Sb₅Se₅S₂ (space group #12)
functional: r²SCAN+rVV10
net spin moment: 0.00 μB/atom